[PBEsol] Mn-Cu-Co-Ni compound MnCuCoNi5 (space group #47): V/N = 10.7 A^3/atom